Q: What does r²SCAN+D3(BJ) give for Bi substituting for Se (site 2 of 3) in Ga8Te4Se3S (P1) (1 in 6)?
A: The substitutional energy is 2.02 eV.

Q: What does r²SCAN give for a substitutional Mo impurity at the Hf site (MoHf) in Ni9Hf2As (No. 123) (1/8 substitution)?
A: The substitutional energy is 2.35 eV.

Task: estimate the HSE result for a substitutional Co impurity at the Ir site (CoIr) in PdIrTi6 (No. 200) (1/4 substitution).
Answer: substitutional energy 2.91 eV

Task: estimate the GGA-PBEsol result for a substitutional Pd impurity at the Ir site (PdIr) in IrKCs2Br6 (No. 225) (1/4 substitution).
Answer: substitutional energy 0.16 eV